Calculated properties

Crystal, Symmetry, Method, Remark, net magnetic moment μ [μ_B/atom]
Cr-Pd-Ni compound CrPdNi4, "F-43m, No. 216", r2SCAN, not the ground state, 1.0